{"compound": "SnGe7C2", "space_group": "I-4m2", "method": "GGA-PBEsol", "density of states within about 0.2 eV of the Fermi level [states/eV per atom]": 0.151}
{"compound": "ScHfRuPt", "space_group": "F-43m", "method": "LDA", "density of states within about 0.2 eV of the Fermi level [states/eV per atom]": 0.710, "mean Fermi velocity [10⁵ m/s]": 4.679}
{"compound": "Mg4LiAg2", "space_group": "R-3m", "method": "LDA (VWN)", "density of states within about 0.2 eV of the Fermi level [states/eV per atom]": 0.386}
{"compound": "ZrRuNiZn", "space_group": "Pmmm", "method": "HSE06", "density of states within about 0.2 eV of the Fermi level [states/eV per atom]": 0.185, "mean Fermi velocity [10⁵ m/s]": 5.232}
{"compound": "ZrTiC", "space_group": "P-62m", "method": "WC", "density of states within about 0.2 eV of the Fermi level [states/eV per atom]": 0.674}
{"compound": "Sn3GeSi2", "space_group": "Imm2", "method": "SG4", "density of states within about 0.2 eV of the Fermi level [states/eV per atom]": 0.062}
{"compound": "Hf3NbRh2", "space_group": "P4/mmm", "method": "vdW-DF2", "density of states within about 0.2 eV of the Fermi level [states/eV per atom]": 0.791}
{"compound": "Pd3Zn", "space_group": "Pm-3m", "system": "-1.5% biaxial strain in the (001) plane", "method": "WC", "density of states within about 0.2 eV of the Fermi level [states/eV per atom]": 1.010, "mean Fermi velocity [10⁵ m/s]": 3.570, "energy relative to the unstrained cell [meV/atom]": 2.194, "mean in-plane stress, positive in tension [GPa]": -1.734}
{"compound": "Ba2Au", "space_group": "Cmce", "method": "v2-sregTM", "density of states within about 0.2 eV of the Fermi level [states/eV per atom]": 0.938}
{"compound": "Y2ZnAl", "space_group": "P4/mmm", "method": "WC", "density of states within about 0.2 eV of the Fermi level [states/eV per atom]": 0.621, "mean Fermi velocity [10⁵ m/s]": 3.386}
{"compound": "Hf3S2Se2Te2", "space_group": "P3m1", "method": "rVV10", "density of states within about 0.2 eV of the Fermi level [states/eV per atom]": 0.233, "shear modulus (Hill average) [GPa]": 20.50, "Young's modulus (Hill average) [GPa]": 51.00, "elastic constant C11 [GPa]": 96.76, "elastic constant C12 [GPa]": 19.67, "elastic constant C13 [GPa]": 12.61}
{"compound": "Mg2ZrAu4Ge", "space_group": "P4/mmm", "method": "r²SCAN+SOC", "density of states within about 0.2 eV of the Fermi level [states/eV per atom]": 0.369}